## interface of InGaAs (62.5% In) with In0.1875Al0.8125As0.5625Sb0.4375, coherently strained to (001)-oriented InP
HSE06+SOC results
conduction band offset Ec(In0.1875Al0.8125As0.5625Sb0.4375) − Ec(In0.625Ga0.375As): 1.03 eV
valence band offset Ev(In0.625Ga0.375As) − Ev(In0.1875Al0.8125As0.5625Sb0.4375): -0.0164 eV
calculated band gap Eg of In0.625Ga0.375As: 0.536 eV
calculated band gap Eg of In0.1875Al0.8125As0.5625Sb0.4375: 1.55 eV